Q: What does DFT-PBEsol give for ScNaSe2 in #160 (on the lattice of ScAgSe2)?
A: The static εr is 13.0.

Task: estimate the DFT-r2SCAN result for HfZr2GeO8 in #35.
Answer: static εr 37.9

Task: estimate the DFT-PBEsol result for ordered Sn0.25Si0.75S2 in #81.
Answer: static εr 8.5

Q: What does DFT-PBEsol give for NaRb2TlF6 in #148?
A: The static εr is 10.2.